DFT results

CuCdGaS3 (Cm) by r2SCAN+rVV10 => formation enthalpy -0.71 eV atom⁻¹
Re2SeS3 (P-1) by r²SCAN => formation enthalpy -0.62 eV atom⁻¹
Ti5Fe3 (P4/mmm) by r²SCAN => formation enthalpy -0.12 eV atom⁻¹
Ag3Au5 (Cmmm) by r²SCAN => formation enthalpy -0.07 eV atom⁻¹
NaGaTe2 (#122) by r2SCAN+rVV10 => formation enthalpy -0.69 eV atom⁻¹
LiCaAlN2 (#14) by r²SCAN => formation enthalpy -1.23 eV atom⁻¹
CaSc4O6 (#63) by r²SCAN => formation enthalpy -3.47 eV atom⁻¹
Ti6GaC3 (#11) by r²SCAN => formation enthalpy -0.72 eV atom⁻¹
HfN (#194) by r²SCAN => formation enthalpy -1.77 eV atom⁻¹ [experiment: HfN (NaCl type, Fm-3m): formation enthalpy -369.4 kJ/mol]
LiMgAl2 (#225) by r²SCAN => formation enthalpy 0.02 eV atom⁻¹
Sr2Rh (Fm-3m) by r²SCAN => formation enthalpy -0.11 eV atom⁻¹
C15 CaNi2 by r²SCAN => formation enthalpy -0.12 eV atom⁻¹
Zn2As2O7 (#227) by HSE06 => formation enthalpy -1.28 eV atom⁻¹
Pd5In2Al (#55) by r²SCAN => formation enthalpy -0.67 eV atom⁻¹
Li6MgNi7O16 (#2) by r²SCAN => formation enthalpy -1.54 eV atom⁻¹
Ba4Ta2O9 (#176) by r²SCAN => formation enthalpy -3.23 eV atom⁻¹